Simulation summary

| Formula | Symmetry | Case | Functional | Remark | Result |
|---|---|---|---|---|---|
| titanium disilicide | Fddd | dissolved Sb, chemical potentials bounded by the elemental phases or spontaneous vacancy formation, competing compounds not considered | r²SCAN | this method missed its lab check | equilibrium activation energy of diffusion by Si vacancies, from its most stable site (Ti-rich) 2.10 eV; equilibrium activation energy of diffusion by Si vacancies, from its most stable site (Si-rich) 2.89 eV |
| NiSi | Pnma | dissolved Bi, rich limits set by the pure elements or spontaneous vacancies, ignoring other compounds | r²SCAN | this method missed its lab check | equilibrium activation energy of diffusion by Si vacancies, from its most stable site (Ni-rich) 1.46 eV; equilibrium activation energy of diffusion by Si vacancies, from its most stable site (Si-rich) 2.40 eV |
| zirconium disilicide | Cmcm | dissolved In, chemical potentials bounded by the elemental phases or spontaneous vacancy formation, competing compounds not considered | RPBE on r²SCAN geometries | the same calculation in r2SCAN missed its lab check | equilibrium activation energy of diffusion by Si vacancies, from its most stable site (Zr-rich) 1.03 eV; equilibrium activation energy of diffusion by Si vacancies, from its most stable site (Si-rich) 1.86 eV |
| MoSi2 | I4/mmm | dissolved Be, rich limits set by the pure elements or spontaneous vacancies, ignoring other compounds | r²SCAN | this method missed its lab check; may not be converged with the cell's size; this route is in doubt | equilibrium activation energy of diffusion by Si vacancies, from its most stable site (Mo-rich) 2.80 eV; equilibrium activation energy of diffusion by Si vacancies, from its most stable site (Si-rich) 3.50 eV |
| niobium disilicide | P6222 | dissolved Pt, chemical potentials bounded by the elemental phases or spontaneous vacancy formation, competing compounds not considered | PBEsol on r²SCAN geometries | the same calculation in r2SCAN missed its lab check | equilibrium activation energy of diffusion by Si vacancies, from its most stable site (Nb-rich) 2.38 eV; equilibrium activation energy of diffusion by Si vacancies, from its most stable site (Si-rich) 4.65 eV |